DFT results

Calculations on an In atom (bonded to 6 O; 3.89 Å from the defect) at an O vacancy holding one H (charge -1; as H on metal; the missing O was bonded to 2 In and 2 Zn; nearest metals Zn at 1.8 Å, Zn at 2.0 Å, In at 2.1 Å, In at 2.6 Å and Zn at 3.8 Å) in InGaZnO4 in the amorphous phase with LAK on r²SCAN geometries (remark: such values missed their lab check, which had only other elements; a learned potential made the glass; it may ionize in a larger cell; metals trap two of the electrons, and in HSE06 such forms are almost never as stable as charge +1) yield a ¹¹⁵In nuclear quadrupole coupling constant (C_Q) of 283 MHz.
With r2SCAN, we obtain for an In atom (bonded to 5 O; 2.56 Å from the defect) at interstitial H (charge -1; as a hydroxyl; nearest metals Ga at 2.4 Å, In at 2.6 Å, In at 2.7 Å, In at 2.7 Å and In at 3.2 Å) in amorphous In-Ga-Zn oxide (In:Ga:Zn = 10:1:1) (remark: such values missed their lab check, which had only other elements; a learned potential made the glass; metals trap two of the electrons, and in HSE06 such forms are almost never as stable as charge +1; includes a lasting rearrangement of the glass) a ¹¹⁵In nuclear quadrupole coupling constant (C_Q) of 203 MHz and an EFG tensor asymmetry of 0.84.